Compound; Space group; System; Functional; Remark; Result
InAlPSb; Cm; -; DFT (PBEsol); -; volume 26.9 Å³/atom
Zr₅FePt₂; No. 55; -; DFT (PBEsol); without LO-TO splitting; highest Γ-point phonon frequency 281 cm-1
NbNi2; P63/mmc; -; DFT (r2SCAN); -; mean density of states in a window of roughly ±0.4 eV centred on EF 1.301 states/eV per atom
Ta3Ni; Pm-3n; Au substituting for Ni, 1 in 8; DFT (r2SCAN); -; "cell length a 5.084 angstrom; doped-site bond distance d_avg, averaged over the 12 nearest neighbours 2.900 angstrom; ΔV_atom/V_atom 1.163 %"
Co₂GaAl; No. 225; (110) surface, film 4.0 angstroms in thickness; DFT (r2SCAN); doubtful: it includes the strain energy of another functional's geometry; surface energy per unit area 1.93 J/m2
YLuTa₂O₈; No. 5; Hᵢ[0] center, 24-atom host supercell; DFT (r2SCAN); -; displacement d_max of the most displaced host atom 0.313 angstrom
SrCa₃Ru₂Ga₂; No. 8; -; PET-OMAD-S (machine-learned potential); -; "transverse elastic wave velocity in the polycrystal 2.198 km/s; Debye temperature derived from elastic moduli 237.8 K"
IrAgCu₂Al₄; No. 156; -; hybrid DFT (HSE06); -; mean density of states in a window of roughly ±0.4 eV centred on EF 0.192 states/eV per atom
CrIr₂Zn; No. 123; Hᵢ[0] center, 32-atom supercell, elemental reference states; GAM; doubtful: it includes the strain energy of another functional's geometry; formation energy E_f 0.45 eV
Y₂ZnMnO₆; No. 12; substitutional vanadium impurity at the Mn site, 1 of 4 replaced; DFT (r2SCAN); -; substitution energy E_sub -1.36 eV
Ti3Fe2Pd; P4/mmm; (110) surface, 4.1 Å film; PBEsol+DMFT; -; "largest paramagnetic-state d-shell local moment at long times 0.229 Bohr magnetons; largest unscreened (instantaneous) d-shell local moment 1.788 Bohr magnetons; quasiparticle mass enhancement factor m*/mb 1.267"
LaAlTaNbO₈; No. 3; -; DFT (PBEsol); doubtful: two programs disagree under PBEsol; electron effective mass m* 5.46 m_0
Cs2KMoBrCl5; I4mm; -; revTPSS; doubtful; electron effective mass m* 2.30 m_0
W₃MoS₆Te₂; No. 187; -; rev-vdW-DF2; -; "cell length a 3.254 angstrom; lattice parameter c 25.69 angstrom"
IrAgGe₂; No. 31; -; MACE-MPA-0 (machine-learned potential); -; volume 17.1 Å³/atom
LiCd₂GaS₄; No. 121; -; MACE-MPA-0 (machine-learned potential); -; volume 23.4 Å³/atom
IrNiSi; No. 216; (110) surface, film 3.8 angstroms in thickness; PBEsol+DMFT; -; computed electronic band gap 0.00 eV
Ta3MoS6Se2; Imm2; -; OFR2; -; mean density of states in a window of roughly ±0.4 eV centred on EF 0.529 states/eV per atom
ThCr2Si2-type NdCo₂P₂; -; -; PBEsol+DMFT; -; "largest paramagnetic-state d-shell local moment at long times 0.375 Bohr magnetons; largest unscreened (instantaneous) d-shell local moment 1.393 Bohr magnetons; quasiparticle mass enhancement factor m*/mb 1.694"
FrLiMgTe₂; No. 119; (100) surface, film 11.5 angstroms in thickness; HISS; doubtful: the cells may differ in a second way, such as a distortion that only some of them made, so their differences needn't come from the stated change; CBM depth below vacuum 2.66 eV
lithium chloride; No. 194; (112̄0) surface, film 10.6 angstroms in thickness; DFT (PBEsol); -; ionization potential 7.83 eV
HfZrMoZn; No. 99; substitutional vanadium impurity at the Zr site, 1 of 8 replaced; DFT (r2SCAN); -; "cell length a 3.372 angstrom; lattice parameter c 6.377 angstrom; doped-site bond distance d_avg, averaged over the 14 nearest neighbours 3.001 angstrom; ΔV_atom/V_atom -1.552 %"
CaMgPt₂Al; No. 119; -; hybrid DFT (HSE06); doubtful: it includes the strain energy of another functional's geometry; E_f -0.98 eV per atom
MgY₂Ni; No. 123; Mg_{Ni}[0] center, 32-atom host supercell; r2SCAN+rVV10; -; mean density of states in a window of roughly ±0.4 eV centred on EF 0.698 states/eV per atom
BaSr₂Mn₂Si₄O₁₄; No. 5; -; r2SCAN+rVV10; -; maximum atom-resolved spin moment 3.423 Bohr magnetons
pyrite-type ruthenium(IV) oxide; -; Si_{O} center, x_Si = 6.25%; DFT (r2SCAN); -; mean density of states in a window of roughly ±0.4 eV centred on EF 0.528 states/eV per atom
Li2BaGeO4; I-42m; -; DFT (PBEsol); -; frequency of the lowest Γ-point optical mode (negative values denote imaginary frequencies) 132.6 cm-1
Ba2Sr2Ca3; R-3m; La substituting for Ca (next to 3 Ba, 1 Ca and 4 Sr), 1 in 12; DFT (r2SCAN); -; mean density of states in a window of roughly ±0.4 eV centred on EF 1.400 states/eV per atom
BeZnTe2; Cm; -; DFT (r2SCAN); -; volume 25.5 Å³/atom
ZrTi₂In₅; No. 139; (100) surface, film 8.5 angstroms in thickness; DFT (r2SCAN); -; mean density of states in a window of roughly ±0.2 eV centred on EF 0.810 states/eV per atom
Ta₂WMoC₄; No. 156; Ta_{W}[0] center, 32-atom supercell, elemental reference states; PET-MAD-S 1.6 (machine-learned potential); -; formation energy E_f -0.19 eV
CdHg₂SeTe₂; No. 8; Cdᵢ[0] center, 36-atom host supercell; B3LYP; -; maximum atom-resolved spin moment 0.000 Bohr magnetons